DFT results

According to HSE06, Nb<sub>4</sub>Mo<sub>3</sub>Ni (Pmmm, orthorhombic) has a lowest zone-center optical phonon frequency (negative if imaginary) of 92.21 cm⁻¹.

At the HSE06 level, Zr<sub>2</sub>Ru (P-3m1, trigonal) shows a ΔH<sub>f</sub> of -0.36 eV atom⁻¹.

At the optB86b-vdW level, Ag<sub>2</sub>PbSTe<sub>2</sub> (Cmc2<sub>1</sub>, orthorhombic) (remark: doubtful: it includes the strain energy of another functional's geometry) shows a ΔH<sub>f</sub> of -0.02 eV atom⁻¹.

At the PET-OMAD-S (machine-learned potential) level, CaF2-type platinum dialuminide shows a modulus of rigidity (Hill average) of 45.35 GPa, an E<sub>Hill</sub> of 122.2 GPa, a second-order elastic constant C<sub>11</sub> of 181.5 GPa, a second-order elastic constant C<sub>12</sub> of 108.9 GPa, a second-order elastic constant C<sub>44</sub> of 52.63 GPa and a Γ-point frequency of the computational cell's topmost phonon branch of 331.3 cm⁻¹.

According to r2SCAN, ZrIrSb (F-43m) has a ΔH<sub>f</sub> of -1.13 eV atom⁻¹.

According to rVV10, Sn<sub>3</sub>SSe<sub>5</sub> (P3m1, trigonal) has a ΔH<sub>f</sub> of -0.33 eV atom⁻¹.

According to HSE06+D3(BJ), dehydroxylated pyrophyllite (Al<sub>2</sub>Si<sub>4</sub>O<sub>11</sub>) (P-1, triclinic) (biaxially strained by +2.25% in the (001) plane, cell otherwise fixed) (remark: without LO-TO splitting) has a highest Γ-point phonon frequency of 1106 cm⁻¹.

According to PET-OMAD-S+D3(BJ) (machine-learned potential), ordered In<sub>0.75</sub>Ga<sub>0.25</sub>Se<sub>0.5</sub>S<sub>0.5</sub> (Cm, monoclinic) (P = 6 GPa) has a lowest zone-center optical phonon frequency (negative if imaginary) of 47.68 cm⁻¹.

At the r2SCAN level, YAl<sub>2</sub>Ge<sub>2</sub> (P-3m1, trigonal) (remark: without LO-TO splitting) shows a highest Γ-point phonon frequency of 297 cm⁻¹.

At the r2SCAN level, ordered GeS<sub>0.375</sub>Se<sub>0.5</sub>Te<sub>0.125</sub> (R3m, rhombohedral) shows an atomic volume of 23.4 Å3/atom.

At the PBEsol level, ZnCd<sub>2</sub>Al<sub>2</sub>S<sub>6</sub> (P1, triclinic) (at the lattice parameters of ZnCd<sub>2</sub>Al<sub>2</sub>Se<sub>6</sub>) shows a lowest zone-center optical phonon frequency (negative if imaginary) of 51.47 cm⁻¹, an ε<sub>∞</sub> (isotropic average) of 5.258 and a polarization-averaged long-wavelength refractive index of 2.293.

At the LDA level, aluminum phosphide (P4<sub>2</sub>/mnm, tetragonal) shows a theoretical E<sub>g</sub>^dir of 1.707 eV. When AlP (zincblende, F-43m) is measured, the smallest direct gap is 3.62 eV (298 K).

At the LDA+SOC level, ZrPt<sub>4</sub>Sn (F-43m, cubic) shows an electronic density of states near the Fermi level (within about 0.2 eV) of 0.565 states/eV per atom.

At the PBEsol level, HfScSi (Ima2, orthorhombic) shows a lowest zone-center optical phonon frequency (negative if imaginary) of 96.15 cm⁻¹.

At the SG4 level, Ca3SeC3 (P-6m2) (-2.25% uniaxial strain along [0001]) (remark: without LO-TO splitting) shows a highest Γ-point phonon frequency of 1735 cm⁻¹.

At the r2SCAN level, RbGeP (R3m) shows a hole conductivity effective mass (directional harmonic mean) of 0.331 m_0.

At the PBEsol+DMFT level, ilmenite nickel titanate ([1-100] axis strained uniaxially by +4.5%) (remark: not the ground state) shows a maximum long-time d-shell magnetic moment in the paramagnetic phase of 1.861 Bohr magnetons and a highest instantaneous on-site magnetic moment of the d electrons of 1.903 Bohr magnetons.

According to PBEsol, SrIn<sub>5</sub> (F-43m, cubic) has a bulk modulus B of 41 GPa.

According to rev-vdW-DF2, NaFeI4 (I-4) (remark: not the ground state; doubtful: it includes the strain energy of another functional's geometry) has a ΔH<sub>f</sub> of -0.75 eV atom⁻¹.

According to PBEsol, LaIrCu (Imma, orthorhombic) has a bulk modulus B of 139 GPa.

At the OFR2 level, TaNb<sub>3</sub>AsBi<sub>3</sub> (Pmm2, orthorhombic) shows a ΔH<sub>f</sub> of 0.10 eV atom⁻¹.

According to PBEsol, NaLiSe (P4/nmm, tetragonal) (remark: without LO-TO splitting) has a highest Γ-point phonon frequency of 405 cm⁻¹.

According to r²SCAN50+SOC, Sb<sub>3</sub>AsNb<sub>4</sub>O<sub>16</sub> (P1, triclinic) (remark: doubtful: the cell isn't fully relaxed) has an atomic volume of 13.8 Å3/atom.

At the HSE06 level, chalcopyrite cadmium germanium arsenide ([001]–[110] shear strain: +3.6%) shows a theoretical bandgap of 0.40 eV. When unstrained CdGeAs2 (I-42d) is measured, the band gap is 0.54 eV (298 K).

At the HSE06 level, CaMg<sub>2</sub>AsBi (P3m1, trigonal) shows a theoretical bandgap of 1.18 eV.

According to HSE06, Ba<sub>2</sub>PbF<sub>6</sub> (Immm, orthorhombic) (biaxially strained by +1.6% in the (010) plane, cell otherwise fixed) has an avg. NN distance r<sub>NN</sub> of 2.639 Å, a shortest Pb–neighbor distance in the first coordination shell of 2.614 Å and a maximum distance from Pb to its first-shell neighbors of 2.649 Å.

According to PBEsol, ZrRuCoSi<sub>2</sub> (I-4m2, tetragonal) has a basal-plane ρλ of 16.78 10⁻¹⁶ Ω m², a ρλ figure of merit for c-axis transport of 9.505 10⁻¹⁶ Ω m², a Voigt-Reuss-Hill Poisson ratio ν<sub>VRH</sub> of 0.285, a polycrystalline longitudinal elastic wave velocity v<sub>l</sub> of 6.847 km/s, a transverse wave speed c<sub>T</sub> in a polycrystalline solid of 3.751 km/s and a θ<sub>D</sub> from the mean sound velocity of 513.3 K.

According to r2SCAN, LiPdH (P4/mmm, tetragonal) has an atomic volume of 10.1 Å3/atom.

According to r2SCAN, Ti3Sn (I4/mmm) has an atomic volume of 17.9 Å3/atom.

At the PBEsol level, Mn<sub>2</sub>CoZn (P4mm, tetragonal) (remark: doubtful) shows an electronic density of states near the Fermi level (within about 0.2 eV) of 0.935 states/eV per atom, an average Fermi velocity of 1.466 10⁵ m/s, a spin polarization P close to the Fermi level of 62.94 % and a largest local magnetic moment (spin contribution) of 2.224 Bohr magnetons.

At the HSE06 level, Sc<sub>3</sub>Rh<sub>2</sub>Zn (P4/mmm, tetragonal) shows a theoretical bandgap of 0.00 eV.

According to r2SCAN, ZrMnCoGe (F-43m) (-1.5% biaxial strain in the (001) plane) has an atomic volume of 13.3 Å3/atom.